Computed values

* Cu self-diffusion along the coincidence interface of Cu(111) with W(110), matched at 10:8 surface cells, rotated by 5.3°, W strained by -0.3% and -2.3%: GGA-PBEsol (remark: the same calculation in r2SCAN missed its lab check; an idealized interface) E<sub>m</sub> of the Cu vacancy along [-101] 0.91 eV, E<sub>m</sub> of the Cu vacancy along [1-21] 0.79 eV, diffusion barrier of the Cu self-interstitial along [-101] 0.59 eV, diffusion barrier of the Cu self-interstitial along [1-21] 0.44 eV
* Cu self-diffusion along the Σ13 (431)[-111] symmetric tilt grain boundary in fcc Cu: GGA-PBEsol (remark: the same calculation in r2SCAN missed its lab check) E<sub>m</sub> of the Cu vacancy along [-111] 1.00 eV, E<sub>m</sub> of the Cu vacancy along [2-57] 1.00 eV, diffusion barrier of the Cu self-interstitial along [-111] 1.06 eV, diffusion barrier of the Cu self-interstitial along [2-57] 1.06 eV